1. 4H-SiC, S at the C position, 4H polytype, charge +1, spin 1/2, on the hexagonal site of C, about Cs symmetry, nucleus: Si with 4 C at 1.88 to 1.89 Å, 2.71 Å from the atom with the most spin, mean of 2 alike: PBEsol on HSE06 geometries site spin magnetisation (Voronoi-cell integration) 0.044 electrons